Within PBEsol+D3(BJ), Be1 Cu2 S2 Se2 Sn1 in C2 (remark: doubtful: it includes the strain energy of another functional's geometry) is found to have an energy relative to the composition-weighted average of BeCu<sub>2</sub>SnSe<sub>4</sub> and BeCu<sub>2</sub>SnS<sub>4</sub> in their I-4 forms of 6.112 meV/atom.
Within r2SCAN meta-GGA, Ba1 Ge1 Zn1 in P6<sub>3</sub>/mmc (+0.8% biaxial strain in the (0001) plane) is found to have a DOS within ~0.2 eV of E<sub>F</sub> of 0.170 states/eV per atom, a ΔE vs. the undeformed cell of 0.963 meV/atom and a mean in-plane stress (negative in compression) of 0.759 GPa.
Within LAK, Ag1 Ga1 Ni2 in P4/mmm (remark: doubtful: it includes the strain energy of another functional's geometry) is found to have an enthalpy of formation of 0.1 eV atom⁻¹.
In4 S4 Se1 Te1 in Imm2 was studied in SOGGA, where its orientationally averaged electronic relative permittivity ε<sub>r</sub>,∞ equals 5.446 and its long-wavelength index of refraction (isotropic average) equals 2.334.